Simulation summary

Ga1 Mo6 N2 Ni3 (R32) / r2SCAN meta-GGA / bulk elastic modulus 282 GPa
K1 O6 Sb1 Sr3 (C2/c) / r2SCAN meta-GGA / bulk elastic modulus 78 GPa
O2 Ra1 (I4/mmm) / r2SCAN meta-GGA / bulk elastic modulus 72 GPa
As1 Ba1 Pd1 (P63/mmc) / r2SCAN meta-GGA / bulk elastic modulus 65 GPa
Be4 Hg1 Te5 (I-4m2) / r2SCAN+rVV10 / bulk elastic modulus 57 GPa
Ca1 Ga2 Rh3 (P6/mmm) / r2SCAN meta-GGA / bulk elastic modulus 141 GPa
NaSiBO4 (P1) / r2SCAN meta-GGA / bulk elastic modulus 92 GPa
Au2 Bi3 Ni1 Tl3 (P-62m) / GGA-PBEsol / bulk elastic modulus 64 GPa